r2SCAN+rVV10 gives InNbO3 (R-3) a formation energy of -2.31 eV per atom. r²SCAN gives Cu21S42Se2W11 (C2) a formation energy of -0.53 eV per atom.